| compound | system | theory | remark | energy relative to AbC AbA stacking [meV per unit cell] |
|---|---|---|---|---|
| parallel bilayer of H-WTe2 on ZrS2 midway between AbC AbA and AbC BcB stacking | stacking sequence read from the bottom up, capital letters denote anions, lattice-matched by strain | HSE06-D3(BJ) on r²SCAN+rVV10 geometries | not checked against measurements; rough, as the gap is nearly or fully closed; sensitive to the layer spacing, which this method didn't relax | 39.84 |